Calculated properties

Calculations on a neutral Y atom on Al's site in clean Al-adatom-reconstructed AlN(0001)-2×2 (1.00 nm² cell) with r²SCAN+rVV10 (remark: this method missed its lab check; includes a rearrangement of the surface) yield a segregation energy from the fifth atomic layer to an adatom's place (negative if favourable) of -0.50 eV, a segregation energy from the fifth atomic layer to the top atomic layer (a site that bears an adatom) (negative if favourable) of -1.40 eV, a segregation energy from the fifth atomic layer to the top atomic layer (a threefold site) (negative if favourable) of -3.18 eV and an energy change on moving the atom from the fifth to the third atomic layer, negative if favourable of -0.04 eV.